Simulation summary

* ordered BeSe₀.₅S₀.₅ [I4̄2d]: r²SCAN formation energy per atom -1.1 eV/atom